Simulation summary

1. SnGe4Pb7 (space group P3m1): AM05+SOC N(E) within ~0.4 eV of E_F 0.546 states/eV per atom
2. PtCuNi2 (space group P4/mmm): DFT-PBEsol N(E) within ~0.4 eV of E_F 1.400 states/eV per atom, spin polarization near E_F -27.97 %, highest phonon frequency at q = 0 for the cell used in the calculation 281.9 cm^-1, max. atomic spin moment m_s 0.481 μB, excess enthalpy over a mechanical mixture of Pm-3m PtNi3 and Pm-3m PtCu3 33.34 meV per atom
3. TiAlMoNi (space group Cmm2): DFT (r2SCAN) N(E) within ~0.4 eV of E_F 0.818 states/eV per atom, highest phonon frequency at q = 0 for the cell used in the calculation 346.7 cm^-1
4. LaLuAg2Cu2Zn6 (space group Imm2): hybrid DFT (HSE06) N(E) within ~0.4 eV of E_F 0.397 states/eV per atom, excess enthalpy over a mechanical mixture of P-6m2 LaAgCuZn3 and P-6m2 LuAgCuZn3 7.418 meV per atom
5. PdNi (space group R-3m): LDA (VWN) N(E) within ~0.4 eV of E_F 1.591 states/eV per atom, spin polarization near E_F -55.90 %, max. atomic spin moment m_s 0.815 μB
6. CaY2Cu2Au (space group I4mm), cell parameters taken from CaY2Pt2Au: r2SCAN+D3(BJ)-ATM N(E) within ~0.4 eV of E_F 0.592 states/eV per atom
7. GeSi5C5Sn (space group P3m1), P = 10 GPa: BLYP N(E) within ~0.4 eV of E_F 0.115 states/eV per atom
8. HfWMo2Te8 (space group C2): rVV10 N(E) within ~0.4 eV of E_F 0.573 states/eV per atom, highest phonon frequency at q = 0 for the cell used in the calculation 237.0 cm^-1
9. SrPdMnSiGe (space group C2): DFT-PBEsol N(E) within ~0.4 eV of E_F 0.607 states/eV per atom, spin polarization near E_F 3.47 %, highest phonon frequency at q = 0 for the cell used in the calculation 325.0 cm^-1, max. atomic spin moment m_s 2.964 μB, excess enthalpy over a mechanical mixture of I-4m2 SrPdMnGe2 and I-4m2 SrPdMnSi2 0.283 meV per atom
10. TiV2Co6Sn3 (space group Immm), P = 4 GPa: r2SCAN+rVV10 N(E) within ~0.4 eV of E_F 0.409 states/eV per atom, spin polarization near E_F 96.99 %, max. atomic spin moment m_s 1.210 μB
11. CrWSi4 (space group F222): TASK N(E) within ~0.4 eV of E_F 0.216 states/eV per atom
12. Ru5Ge (space group P2/m): DFT-PBEsol N(E) within ~0.4 eV of E_F 1.055 states/eV per atom, highest phonon frequency at q = 0 for the cell used in the calculation 251.7 cm^-1
13. WBiO4 (space group Pnc2): hybrid DFT (HSE06) N(E) within ~0.4 eV of E_F 0.214 states/eV per atom
14. SiSe2 (space group Pa-3): SCAN N(E) within ~0.4 eV of E_F 0.325 states/eV per atom
15. TiMoCN (space group P31m), on the lattice of HfMoCN: TASK N(E) within ~0.4 eV of E_F 0.447 states/eV per atom
16. La6SnPbO4 (space group Cmmm): MS-B86bl N(E) within ~0.4 eV of E_F 0.416 states/eV per atom
17. TaAl2 (space group P4/mmm): hybrid DFT (HSE06) N(E) within ~0.4 eV of E_F 0.444 states/eV per atom, highest phonon frequency at q = 0 for the cell used in the calculation 357.1 cm^-1
18. Zn2P (space group C2/m): DFT (LDA) N(E) within ~0.4 eV of E_F 0.268 states/eV per atom
19. Ca2Mg2AgAu3Zn2 (space group C2): DFT (r2SCAN) N(E) within ~0.4 eV of E_F 0.414 states/eV per atom, highest phonon frequency at q = 0 for the cell used in the calculation 255.3 cm^-1, excess enthalpy over a mechanical mixture of I-4m2 CaMgAu2Zn and I-4m2 CaMgAg2Zn -1.533 meV per atom
20. VFe (space group Pm-3m): PBEsol+SOC N(E) within ~0.4 eV of E_F 1.316 states/eV per atom, max. atomic spin moment m_s 1.376 μB, magnitude of the largest atomic orbital magnetic moment 0.028 μB; vs measured: ordered moment 1.14 μB (CsCl type, ordered, for Fe, approximate, derived from sublattice moments of 80% ordered sample)
21. Sc3Ru2Ni (space group P4/mmm): DFT-PBEsol N(E) within ~0.4 eV of E_F 0.548 states/eV per atom
22. GaIn4As4N (space group Imm2): DFT-PBEsol N(E) within ~0.4 eV of E_F 0.090 states/eV per atom, highest phonon frequency at q = 0 for the cell used in the calculation 479.8 cm^-1
23. Y3Ag2Al (space group P4/mmm): optB86b-vdW+U N(E) within ~0.4 eV of E_F 0.759 states/eV per atom
24. TiNiGe (space group P-62m): HSEsol N(E) within ~0.4 eV of E_F 0.369 states/eV per atom
25. Mg3TaNb2N6 (space group C2/m): hybrid DFT (HSE06) N(E) within ~0.4 eV of E_F 0.260 states/eV per atom
26. PdPtAl4 (space group P4/mmm): DFT (LDA) (remark: doubtful) N(E) within ~0.4 eV of E_F 0.333 states/eV per atom
27. Pd6AgAu3In2 (space group Cm): MS-PBEl N(E) within ~0.4 eV of E_F 0.305 states/eV per atom
28. Zr4Hf4SiGe3 (space group I4mm): r2SCAN+SOC N(E) within ~0.4 eV of E_F 0.649 states/eV per atom
29. CrSe2 (space group P-3m1): DFT (LDA) N(E) within ~0.4 eV of E_F 0.631 states/eV per atom, spin polarization near E_F 69.25 %, max. atomic spin moment m_s 2.809 μB
30. TaSeS (space group P2/m): DFT-PBEsol N(E) within ~0.4 eV of E_F 0.468 states/eV per atom
31. W3TaSe4Te4 (space group Pmm2): DFT (r2SCAN) N(E) within ~0.4 eV of E_F 0.244 states/eV per atom
32. Ca10CuAg (space group I4/mmm): DFT-PBEsol N(E) within ~0.4 eV of E_F 1.040 states/eV per atom